Crystal  Space group  Case  lab value  Theory  Remark  Result
PbHgS2  R3m, #160  under an applied pressure of 1.5 GPa  -  HSE06@PBE  -  computed electronic band gap 0.91 eV
TiMg  R-3m, #166  -  -  DFT (LDA)  -  average volume per atom 17.8 Å³ per atom
ordered In0.75Ga0.25Se  P3m1, #156  ε = +2% along [11-20], all other strain components zero  -  PBE+D3(BJ)  doubtful: the gap is so narrow that the bands may be inverted  effective mass of electrons 0.06 mₑ
Li2SeO3  Cc, #9  -  Li2SeO3 (phase not stated): formation enthalpy -1031.8 kJ/mol (298 K, solution calorimetry)  DFT-r2SCAN  doubtful: it includes the strain energy of another functional's geometry  E_form -1.65 eV/atom
ordered Cd0.25Mg0.75S0.5Se0.5  P3m1, #156  -  -  DFT-PBEsol  -  mass per unit volume 3.407 g/cm3; mean NN distance 2.500 Å; lattice parameter along the a axis 4.143 Å; lattice constant c 13.36 Å; average distance from the Mg site to its 4 nearest neighbors 2.512 Å
Si8C7Ge  Pm, #6  -  -  PET-OMAD-S (machine-learned potential)  -  Debye temperature from elastic wave velocities 930.6 K
GeBiSbTe4  -  two-dimensional (2D) nanosheet  -  DFT-PBE  doubtful  valence band maximum below the vacuum level 4.67 eV
RhCo2  C2/m, #12  under uniaxial strain of -2% in the [010] direction  -  DFT-PBEsol  -  net magnetic moment μ 1.21 Bohr magnetons per atom
ordered TlTa0.5Nb0.5O3  P4/mmm, #123  ε = +3% along [110], all other strain components zero  -  DFT-PBE  doubtful: the gap is so narrow that the bands may be crossed or inverted  computed electronic band gap 0.08 eV
La3In4Cl  I4/mcm, #140  (100)-plane biaxial strain: -4.5%  -  DFT-PBEsol  -  average volume per atom 25.4 Å³ per atom
HfZrCN  R3m, #160  (10-10)-plane biaxial strain: -2.4%  -  DFT-PBE  -  density of states within about 0.2 eV of the Fermi energy 0.235 states/eV per atom; average Fermi velocity 8.706 10⁵ m/s
In3Al2GaSe4Te2  -  two-dimensional (2D) nanosheet, uniaxial strain εxx = +0.75%, x ∥ shortest lattice vector  -  PBE0@PBE  -  computed direct band gap 3.024 eV
Ta2NbMoC4  C2/m, #12  (100)-plane biaxial strain: +0.75%  -  DFT-PBEsol  -  largest Mo–ligand distance in the first coordination shell 2.229 Å; out-of-plane strain ε⊥ for the (100) orientation -0.591 %
2H-carborundum  P63mc, #186  (10-10)-plane biaxial strain: -1.2%  -  AM05  -  lowest q = 0 optical phonon frequency ν_opt (minus sign if imaginary) 249.6 cm-1
ordered Sr0.25Ca0.75Si2  C222, #21  ε = -3.6% along [010], all other strain components zero  -  PBE+D3(BJ)  -  density of states within about 0.4 eV of the Fermi energy 0.288 states/eV per atom
cupric bromide  -  two-dimensional (2D) nanosheet  -  DFT (LDA)  without LO-TO splitting  highest phonon wavenumber at q = 0 (without LO–TO splitting) 180 cm-1